DFT results

With HISS, we obtain for V_O near the a-La2O3/a-HfO2 interface (distance to interface 1 = 2.3 Å, in a-La2O3, La coordination number 4) (remark: one site in one model; a metastable level in HSE06; includes a wider rearrangement of the stack; the same calculation in HSE06 missed its lab check) a defect level (+1/0) above E_V of a-La2O3 of 4.30 eV.
With r²SCAN, we obtain for V_O near the a-La2O3/a-SiO2 interface (distance to interface 2 = 2.9 Å, in a-La2O3, La coordination number 4) (remark: one site in one model; the glass itself may hold the carrier; includes a wider rearrangement of the stack; the carrier is trapped on other atoms nearby; not converged with the cell's size; a lower structure may be missing; the same calculation in HSE06 missed its lab check) a defect level (+2/+1) above E_V of a-La2O3 of 3.10 eV.